Calculated properties

the gas-phase reaction SiMe4 + NH3 → SiMe3(NH2) + CH4 / CCSD(T)//PBE0-D3(BJ) (remark: not checked against measurements; the barrier from the reactants' complex may be much higher) / Δ‡H (one step, 298 K, from separated reactants) 223.2 kJ mol⁻¹
gas-phase reaction MoOCl4 + SiH(OSiH3)3 → MoH(O)Cl3 + SiCl(OSiH3)3, second reactant: a molecular model of a hydride; surface modeled: silica / PW6B95-D3(BJ)//ωB97X-D3(BJ) (remark: not checked against measurements; part of the path wasn't followed, so the barrier may be higher) / 298 K activation enthalpy for the singlet channel measured from the separated-reactant asymptote 45.4 kJ mol⁻¹
the gas-phase reaction Si(NEtMe)(OMe)3 → Si(NHMe)(OMe)3 + C2H4 / ωB97M-V//PBE0-D3(BJ) (remark: not checked against measurements) / enthalpy of activation, ΔH‡, at T = 298 K for one step 286.1 kJ mol⁻¹ / single-step Gibbs free energy barrier at 298 K and 1 bar 289 kJ mol⁻¹ / single-step Gibbs free energy barrier at 500 K and 1 bar 289 kJ mol⁻¹ / single-step Gibbs free energy barrier at 700 K and 1 bar 290 kJ mol⁻¹
gas-phase reaction Ru(chd)(CO)2 + Si(OOH)(OSiH3)3 → RuH(OOSi(OSiH3)3)(chd)(CO)2, second reactant: a molecular model of a hydroperoxide; surface modeled: silica; chd: 1,3-cyclohexadiene / r2SCAN-D4//ωB97X-D3(BJ) (remark: not checked against measurements) / 298 K activation enthalpy for the singlet channel measured from the separated-reactant asymptote 31.9 kJ mol⁻¹
gas-phase reaction Al(NHtBu)3 → Al(NH2)(NHtBu)2 + Me2C=CH2 / PBE0-D3(BJ) (remark: not checked against measurements) / enthalpy of activation, ΔH‡, at T = 298 K for one step 266.1 kJ mol⁻¹ / ΔS‡ (298 K, 1 bar), one step 6 J/(mol K)
metathesis reaction TaCl5 + SiH2Cl2 → TaHCl4 + SiHCl3 in the gas phase / PW6B95-D3(BJ)//ωB97X-D3(BJ) (remark: not checked against measurements) / 298 K activation enthalpy for the singlet channel measured from the separated-reactant asymptote 58.4 kJ mol⁻¹
gas-phase reaction Si(CH3)3(N(C(CH3)(NCH3))(CH3)) → CH3NC(CH3)NCH2 + SiH(CH3)3 / rev-vdW-DF2//PBE0-D3(BJ) (remark: the same calculation in ωB97M-V missed its lab check on main-group barriers) / ΔH‡ at 298 K for one step 279.9 kJ mol⁻¹
gas-phase reaction GeF4 + H2S → GeF3(SH) + HF / CCSD(T)//PBE0-D3(BJ) (remark: not checked against measurements; the barrier from the reactants' complex may be much higher) / Δ‡H (one step, 298 K, from separated reactants) 96.7 kJ mol⁻¹
gas-phase reaction Sn(iPr)(NMe2)3 + HF → SnF(NMe2)3 + C3H8 / ωB97M-V//PBE0-D3(BJ) (remark: not checked against measurements; the barrier from the reactants' complex may be much higher) / Δ‡H (one step, 298 K, from separated reactants) 88.5 kJ mol⁻¹ / ΔG‡ (298 K, 1 bar), one step, relative to separated reactants 133 kJ mol⁻¹ / ΔG‡ (500 K, 1 bar), one step, relative to separated reactants 162 kJ mol⁻¹ / ΔG‡ (700 K, 1 bar), one step, relative to separated reactants 191 kJ mol⁻¹
the gas-phase reaction SiCl3(NHMe) → SiHCl3 + HN=CH2 / r2SCAN-D4//PBE0-D3(BJ) (remark: not checked against measurements) / enthalpy of activation, ΔH‡, at T = 298 K for one step 318.3 kJ mol⁻¹
gas-phase reaction Ta(NtBu)(NEtMe)3 + H2O → Ta(NtBu)(NEtMe)2(OH) + HNEtMe / ωB97M-V//PBE0-D3(BJ) (remark: not checked against measurements; the reactants first form a complex; the barrier from the reactants' complex may be much higher) / Δ‡H (one step, 298 K, from separated reactants) -8.6 kJ mol⁻¹ / ΔG‡ (298 K, 1 bar), one step, relative to separated reactants 41 kJ mol⁻¹ / ΔG‡ (500 K, 1 bar), one step, relative to separated reactants 75 kJ mol⁻¹ / ΔG‡ (700 K, 1 bar), one step, relative to separated reactants 108 kJ mol⁻¹
gas-phase reaction Nb(OiPr)5 + H2O → Nb(OH)(OiPr)4 + iPrOH / PBE0-D3(BJ) (remark: not checked against measurements; the saddle lies below the separated products; the reactants first form a complex; the barrier from the reactants' complex may be much higher) / Δ‡H (one step, 298 K, from separated reactants) -19.8 kJ mol⁻¹ / ΔS‡ (298 K, 1 bar), one step, relative to separated reactants -174 J/(mol K)
gas-phase reaction MoOF4 + cyclo[NHSiH2NHSiH2] → MoO(NHSiH2NHSiH2F)F3, second reactant: a molecular model of a silazane ring of two Si; surface modeled: silicon nitride / PW6B95-D3(BJ)//ωB97X-D3(BJ) (remark: not checked against measurements; a structure keeps a stray imaginary mode) / 298 K activation enthalpy for the singlet channel measured from the separated-reactant asymptote -42.0 kJ mol⁻¹
gas-phase oxidative addition CuCp + Si2H6 → Cu(SiH3)2Cp / r2SCAN-D4//ωB97X-D3(BJ) (remark: the same calculation in ωB97M-V missed its lab check on activation energies) / 298 K activation enthalpy for the singlet channel measured from the separated-reactant asymptote -131.3 kJ mol⁻¹
gas-phase reaction MoO2Br2 + cyclo[OSiH2OSiH2OSiH2OSiH2] → MoO2(OSiH2OSiH2OSiH2OSiH2Br)Br, second reactant: a molecular model of a siloxane ring of four Si; surface modeled: silica / PW6B95-D3(BJ)//ωB97X-D3(BJ) (remark: not checked against measurements) / 298 K activation enthalpy for the singlet channel measured from the separated-reactant asymptote 81.0 kJ mol⁻¹
gas-phase reaction Ir(acac)3 + HF → IrF(acac)2 + Hacac, acac: acetylacetonato / ωB97M(2)//PBE0-D3(BJ) (remark: not checked against measurements; the saddle lies below the separated products; the barrier from the reactants' complex may be much higher) / Δ‡H (one step, 298 K, from separated reactants) 119.7 kJ mol⁻¹